DFT results

Within r²SCAN, ScHf₂AgN [P4/mmm] is found to have an abs. cross section per particle volume (small sphere in water, 400–700 nm) of 13 μm²/μm³ and an abs. cross section per particle volume (small sphere in water, 700–1350 nm) of 4.9 μm²/μm³. Within r²SCAN, TiFeRh₂ [P4/mmm] is found to have an abs. cross section per particle volume (small sphere in water, 400–700 nm) of 7.5 μm²/μm³ and an abs. cross section per particle volume (small sphere in water, 700–1350 nm) of 3.5 μm²/μm³. Mg₆ZnBi [Amm2] was studied in r²SCAN, where its abs. cross section per particle volume (small sphere in water, 400–700 nm) equals 7.1 μm²/μm³ and its abs. cross section per particle volume (small sphere in water, 700–1350 nm) equals 2.0 μm²/μm³. Lu₃TlN [Pm-3m] was studied in r²SCAN, where its abs. cross section per particle volume (small sphere in water, 400–700 nm) equals 13 μm²/μm³ and its abs. cross section per particle volume (small sphere in water, 700–1350 nm) equals 1.9 μm²/μm³. Y₃Rh₇Pt₂ [R-3m] was studied in r²SCAN, where its abs. cross section per particle volume (small sphere in water, 400–700 nm) equals 13 μm²/μm³ and its abs. cross section per particle volume (small sphere in water, 700–1350 nm) equals 3.3 μm²/μm³. Within r²SCAN, Zr₂NiAl₅ [Pbam] is found to have an abs. cross section per particle volume (small sphere in water, 400–700 nm) of 13 μm²/μm³ and an abs. cross section per particle volume (small sphere in water, 700–1350 nm) of 5.6 μm²/μm³. Nb₆SnBi [Pm-3] was studied in r²SCAN, where its abs. cross section per particle volume (small sphere in water, 400–700 nm) equals 10 μm²/μm³ and its abs. cross section per particle volume (small sphere in water, 700–1350 nm) equals 3.7 μm²/μm³. Within r²SCAN, Ba2Pt6InGa [R-3m] is found to have an abs. cross section per particle volume (small sphere in water, 400–700 nm) of 17 μm²/μm³ and an abs. cross section per particle volume (small sphere in water, 700–1350 nm) of 4.7 μm²/μm³.